Calculated properties

formula  symmetry  functional  elastic constant C44 [GPa]  Poisson's ratio (Hill average)  longitudinal speed of sound in a polycrystal [km/s]  transverse speed of sound in a polycrystal [km/s]  elastic Debye temperature [K]
CaGaHSi  P3m1  PBEsol  41.05  0.195  5.849  3.602  464.8